We ran PET-OMAD-S (machine-learned potential) on VSe in P-6m2 and found that its VRH shear modulus G is 93.57 GPa, its Hill Young's modulus E$_{H}$ is 231.5 GPa, its elastic constant C$_{11}$ is 232.0 GPa, its elastic constant C$_{12}$ is 88.49 GPa, its elastic constant C$_{13}$ is 91.81 GPa and its elastic constant C$_{33}$ is 328.9 GPa.
We ran PBEsol on AlGa3Sb3As in Pm and found that its VRH shear modulus G is 31.71 GPa, its Hill Young's modulus E$_{H}$ is 79.83 GPa, its highest Gamma-point phonon wavenumber of the calculated cell is 331.1 1/cm, its ν$_{VRH}$ is 0.259, its Vickers hardness (empirical model) is 4.788 GPa and its longitudinal sound velocity v$_{l}$ (polycrystalline) is 4.338 km s⁻¹.
When Mg$_{2}$Zn$_{2}$SeTe$_{3}$ in P-4m2 is calculated with MACE-MPA-0 (machine-learned potential), the VRH shear modulus G is 16.67 GPa, the Hill Young's modulus E$_{H}$ is 44.18 GPa, the elastic constant C$_{11}$ is 69.11 GPa, the elastic constant C$_{12}$ is 20.34 GPa, the elastic constant C$_{13}$ is 35.67 GPa and the elastic constant C$_{33}$ is 58.51 GPa.
When HfNb$_{3}$CN$_{3}$ in Pm-3m is calculated with PET-OMAD-S (machine-learned potential), the VRH shear modulus G is 157.5 GPa, the Hill Young's modulus E$_{H}$ is 397.7 GPa, the elastic constant C$_{11}$ is 614.5 GPa, the elastic constant C$_{12}$ is 111.4 GPa, the elastic constant C$_{44}$ is 114.0 GPa and the ν$_{VRH}$ is 0.263.
We ran PBEsol on HgAg$_{2}$SiTe$_{4}$ in I-42m and found that its VRH shear modulus G is 14.72 GPa, its Hill Young's modulus E$_{H}$ is 40.08 GPa, its elastic constant C$_{11}$ is 60.96 GPa, its elastic constant C$_{12}$ is 41.15 GPa, its elastic constant C$_{13}$ is 43.06 GPa and its elastic constant C$_{33}$ is 58.71 GPa.
When ordered SnS$_{0.2}$Se$_{0.8}$ in I4/mmm is calculated with HSE06, the VRH shear modulus G is 30.86 GPa, the Hill Young's modulus E$_{H}$ is 77.58 GPa, the elastic constant C$_{11}$ is 92.89 GPa, the elastic constant C$_{12}$ is 54.98 GPa, the elastic constant C$_{13}$ is 12.15 GPa and the elastic constant C$_{33}$ is 134.6 GPa.
When Sr2AgO2Cl in R-3m is calculated with PET-MAD-S 1.6 (machine-learned potential), the VRH shear modulus G is 19.20 GPa, the Hill Young's modulus E$_{H}$ is 51.58 GPa, the elastic constant C$_{11}$ is 85.64 GPa, the elastic constant C$_{12}$ is 42.99 GPa, the elastic constant C$_{13}$ is 37.22 GPa and the elastic constant C$_{33}$ is 88.27 GPa.
We ran PET-OMat-S (machine-learned potential) on In$_{5}$Al$_{3}$As$_{4}$Sb$_{4}$ in R3m and found that its VRH shear modulus G is 23.58 GPa, its Hill Young's modulus E$_{H}$ is 60.41 GPa, its elastic constant C$_{11}$ is 80.60 GPa, its elastic constant C$_{12}$ is 30.56 GPa, its elastic constant C$_{13}$ is 25.08 GPa and its elastic constant C$_{33}$ is 90.98 GPa.
When CaMgS$_{2}$ in R-3m is calculated with r²SCAN, the VRH shear modulus G is 45.43 GPa, the Hill Young's modulus E$_{H}$ is 112.0 GPa, the elastic constant C$_{11}$ is 127.5 GPa, the elastic constant C$_{12}$ is 41.35 GPa and the elastic constant C$_{13}$ is 39.97 GPa.
We ran PET-OMat-S+D3(BJ) (machine-learned potential) on Hf$_{2}$SnSSe$_{5}$ in Cm and found that its VRH shear modulus G is 20.47 GPa, its Hill Young's modulus E$_{H}$ is 51.22 GPa and its ν$_{VRH}$ is 0.251.
When ZrTeHI in R3m is calculated with LDA, the VRH shear modulus G is 26.10 GPa, the Hill Young's modulus E$_{H}$ is 64.45 GPa, the elastic constant C$_{11}$ is 139.4 GPa, the elastic constant C$_{12}$ is 33.76 GPa and the elastic constant C$_{13}$ is 10.97 GPa.
We ran MACE-MPA-0 (machine-learned potential) on NaHgSbO4 in I-4 (remark: doubtful: it relaxed to a cell whose proportions differ from the given one's by over 8%) and found that its VRH shear modulus G is 6.63 GPa, its Hill Young's modulus E$_{H}$ is 18.55 GPa, its elastic constant C$_{11}$ is 47.38 GPa, its elastic constant C$_{12}$ is 30.33 GPa, its elastic constant C$_{13}$ is 26.70 GPa and its elastic constant C$_{33}$ is 29.50 GPa.